Simulation summary

## low-cristobalite SiO2 (101) facet terminated by single silanols at 4.9/nm², O atom (in CH4InO; bonded to H and In; accepting an H bond from O) of the adsorbed product of the step O-InMe2* + H2O → O-InMe(OH)* + CH4 (earlier: InMe3 binds at O-H and loses Me as CH4), coverage 0.61 × 10¹⁴ cm⁻²
r2SCAN+rVV10 results
remark: the product may have lower forms
bonded O–H distance: 0.96 Å
bonded O–In distance: 2.02 Å
hydrogen-bond distance to the H of the donor O–H group: 1.59 Å
perpendicular height above the outermost heavy atom of the adsorbate-free substrate: 1.4 Å

## amorphous HfO2 with a surface OH density of 6.7 nm⁻², surface O atom (bonded to H and Hf, and to Hf of the adsorbate; level with the adsorbate-free surface's top heavy atom; one of 2 alike) beside intact adsorbed HfCl4, coverage 0.84 × 10¹⁴ cm⁻²
r2SCAN+rVV10 results
remark: one small patch, and a learned potential made the glass
bonded O–H distance: 0.96 Å
bonded O–Hf distance: 2.15 Å
length of the O-Hf bond to the adsorbed species: 2.15 Å

## amorphous Al2O3 with a surface OH density of 7.2 nm⁻², surface O atom (bonded to H and Al, and to Mo of the adsorbate; 0.5 Å below the adsorbate-free surface's top heavy atom) beside reacted Mo(NMe2)4 (turned into C8H25MoN4 (with H from the slab, on O)), coverage 0.90 × 10¹⁴ cm⁻²
r2SCAN+rVV10 results
remark: one small patch, and a learned potential made the glass; the surface is metastable, as it has a lower form; other products may be lower
bonded O–H distance: 0.96 Å
bonded O–Al distance: 1.89 Å
length of the O-Mo bond to the adsorbed species: 2.16 Å

## clean NiSi(010) surface (indexed in Pnma with b as the shortest axis), O atom (in OH; bonded to H, and to Si of the surface; accepting an H bond from O) of reacted H2O2 (split into 2 × OH (on Si)), coverage 0.89 × 10¹⁴ cm⁻²
r2SCAN+rVV10 results
remark: the thin slab distorts; the surface is metastable, as it has a lower form; other products may be lower
bonded O–H distance: 0.96 Å
O–Si(surf) bond length: 1.68 Å
hydrogen-bond distance to the H of the donor O–H group: 1.87 Å
perpendicular height above the outermost heavy atom of the adsorbate-free substrate: 1.6 Å

## hydrogen-passivated Si0.5Ge0.5(100)-2×1 surface (one H on each dimer atom), O atom (in CH3O2; bonded to H and C) of reacted HCOOH (turned into CH3O2 (with H from the slab, on Si)), coverage 0.82 × 10¹⁴ cm⁻²
r2SCAN+rVV10 results
remark: one random arrangement of the alloy; other products may be lower
bonded O–H distance: 0.96 Å
bonded O–C distance: 1.40 Å
perpendicular height above the outermost heavy atom of the adsorbate-free substrate: 2.0 Å

## Mo(110)-(2×1) with 0.5 ML of O in threefold hollow sites, surface O atom (bonded to H and 3 Mo; donating an H bond to O; 0.2 Å above the adsorbate-free surface's top heavy atom) beside reacted MeSO3H (split into CH3O3S (on Mo) and H (on O)), coverage 0.89 × 10¹⁴ cm⁻²
r2SCAN+rVV10 results
remark: other products may be lower
bonded O–H distance: 0.98 Å
shortest O-Mo bond distance: 2.11 Å
distance from O to its farthest bonded Mo neighbor: 2.20 Å
r(H···O) as hydrogen-bond donor: 1.94 Å

## amorphous InGaZnO4 with a surface OH density of 6.9 nm⁻², O atom (bonded to H and C, and to Ga of the surface; donating an H bond to O) of intact adsorbed MeOH, coverage 0.86 × 10¹⁴ cm⁻²
r2SCAN+rVV10 results
remark: one small patch, and a learned potential made the glass; the surface is metastable, as it has a lower form; at best metastable, as a reacted form is lower
bonded O–H distance: 0.99 Å
bonded O–C distance: 1.43 Å
O–Ga(surf) bond length: 2.14 Å
r(H···O) as hydrogen-bond donor: 1.63 Å
perpendicular height above the outermost heavy atom of the adsorbate-free substrate: -0.2 Å

## Si-face 4H-SiC(0001) with 1 ML of H in on-top sites, O atom (in OH; bonded to H, and to Si of the surface; donating an H bond to O) of reacted O2 (split into 2 × OH (with H from the slab, on Si)), coverage 1.02 × 10¹⁴ cm⁻²
r2SCAN+rVV10 results
remark: other products may be lower
bonded O–H distance: 0.97 Å
O–Si(surf) bond length: 1.64 Å
r(H···O) as hydrogen-bond donor: 2.14 Å
perpendicular height above the outermost heavy atom of the adsorbate-free substrate: 1.6 Å

## clean (110) surface of NiAl, O atom (bonded to H and C, and to Al of the surface) of intact adsorbed MeOH, coverage 1.08 × 10¹⁴ cm⁻²
r2SCAN+rVV10 results
bonded O–H distance: 0.97 Å
bonded O–C distance: 1.45 Å
O–Al(surf) bond length: 2.00 Å
perpendicular height above the outermost heavy atom of the adsorbate-free substrate: 2.1 Å

## clean m-ZrO2(-111), O atom (in OH; bonded to H, and to Zr of the surface; accepting an H bond from O) of reacted H2O (split into OH (on Zr) and H (on O)), coverage 0.75 × 10¹⁴ cm⁻²
r2SCAN+rVV10 results
remark: other products may be lower
bonded O–H distance: 0.96 Å
O–Zr(surf) bond length: 2.05 Å
hydrogen-bond distance to the H of the donor O–H group: 1.80 Å
perpendicular height above the outermost heavy atom of the adsorbate-free substrate: 0.7 Å

## p(2×2) asymmetric-dimer reconstruction of clean Si(100), O atom (bonded to H and C, and to Si of the surface) of intact adsorbed EtOH, coverage 0.85 × 10¹⁴ cm⁻²
r2SCAN+rVV10 results
bonded O–H distance: 0.97 Å
bonded O–C distance: 1.48 Å
O–Si(surf) bond length: 1.89 Å
perpendicular height above the outermost heavy atom of the adsorbate-free substrate: 1.3 Å

## amorphous Si3N4 with 4.3 NH2 and 4.3 NH per nm², O atom (in a molecule with no bond to the surface; bonded to H and C; donating an H bond to N) of intact adsorbed HCOOH, coverage 0.86 per nm²
r2SCAN+rVV10 results
remark: one small patch, and a learned potential made the glass; the surface is metastable, as it has a lower form
bonded O–H distance: 1.06 Å
bonded O–C distance: 1.30 Å
r(H···N) as hydrogen-bond donor: 1.51 Å
perpendicular height above the outermost heavy atom of the adsorbate-free substrate: 0.1 Å

## hydroxylated (0001) surface of wurtzite ZnO with 5.6 bridging OH groups per nm², O atom (in C2H6GaO; bonded to H and Ga, and to Zn of the surface) of the adsorbed product of the step O-GaEt2* + H2O → O-GaEt(OH)* + C2H6 (earlier: GaEt3 binds at O-H and loses Et as C2H6), coverage 0.92 × 10¹⁴ cm⁻²
r2SCAN+rVV10 results
remark: the slab has an unscreened polarization field; the product may have lower forms
bonded O–H distance: 0.96 Å
bonded O–Ga distance: 1.91 Å
O–Zn(surf) bond length: 2.01 Å
perpendicular height above the outermost heavy atom of the adsorbate-free substrate: 0.6 Å

## bare Ir(111) surface, O atom (in OH; bonded to H, and to 2 Ir of the surface) of the adsorbed product of the step H2O → OH* + H* (H2O dissociates at a bond to H), coverage 0.98 × 10¹⁴ cm⁻²
r2SCAN+rVV10 results
remark: the product may have lower forms
bonded O–H distance: 0.97 Å
O–Ir(surf) bond length: 2.14 Å
perpendicular height above the outermost heavy atom of the adsorbate-free substrate: 1.7 Å

## amorphous Ta2O5 with a surface OH density of 4.7 nm⁻², surface O atom (bonded to H and 2 Ta; 1.8 Å below the surface's top heavy atom; one of 2 alike)
r2SCAN+rVV10 results
remark: one small patch, and a learned potential made the glass; the surface is metastable, as it has a lower form
bonded O–H distance: 0.97 Å
shortest O-Ta bond distance: 2.09 Å
distance from O to its farthest bonded Ta neighbor: 2.17 Å

## clean (100) surface of MgO, surface O atom (bonded to H and 5 Mg; donating an H bond to S; 0.1 Å above the adsorbate-free surface's top heavy atom) beside reacted H2S (split into SH (on Mg) and H (on O)), coverage 0.71 × 10¹⁴ cm⁻²
r2SCAN+rVV10 results
remark: other products may be lower
bonded O–H distance: 1.03 Å
shortest O-Mg bond distance: 2.09 Å
distance from O to its farthest bonded Mg neighbor: 2.35 Å
r(H···S) as hydrogen-bond donor: 1.97 Å

## GaN(0001) with its top Ga layer fully capped by OH and H2O in a 3:1 ratio, surface O atom (bonded to H and Ga; accepting an H bond from O; 0.1 Å below the adsorbate-free surface's top heavy atom) beside the adsorbed product of the step O-H* + HfCl4 → O-HfCl3* + HCl, coverage 0.95 × 10¹⁴ cm⁻²
r2SCAN+rVV10 results
remark: the slab has an unscreened polarization field; the surface is metastable, as it has a lower form; the product may have lower forms
bonded O–H distance: 0.97 Å
bonded O–Ga distance: 1.83 Å
hydrogen-bond distance to the H of the donor O–H group: 1.60 Å

## TiN(111), with a full layer of O in the places of the next N, and H on one O in three, O atom (bonded to H, and to Ti of the surface) of intact adsorbed OH, coverage 1.08 per nm²
r2SCAN+rVV10 results
remark: an idealized termination; at best metastable, as a reacted form is lower; a bond of the surface opens
bonded O–H distance: 0.96 Å
O–Ti(surf) bond length: 1.81 Å
perpendicular height above the outermost heavy atom of the adsorbate-free substrate: 2.4 Å

## clean (10-10) surface of AlN, O atom (bonded to H and C; donating an H bond to N) of intact adsorbed acetic acid, coverage 1.08 × 10¹⁴ cm⁻²
r2SCAN+rVV10 results
remark: at best metastable, as a reacted form is lower
bonded O–H distance: 0.99 Å
bonded O–C distance: 1.41 Å
r(H···N) as hydrogen-bond donor: 1.86 Å
perpendicular height above the outermost heavy atom of the adsorbate-free substrate: 2.0 Å

## clean c-TaN(100) with a distorted structure, O atom (bonded to H and C, and to Ta of the surface) of intact adsorbed iPrOH, coverage 0.65 × 10¹⁴ cm⁻²
r2SCAN+rVV10 results
remark: the thin slab distorts; the surface is metastable, as it has a lower form
bonded O–H distance: 0.98 Å
bonded O–C distance: 1.46 Å
O–Ta(surf) bond length: 2.22 Å
perpendicular height above the outermost heavy atom of the adsorbate-free substrate: 1.6 Å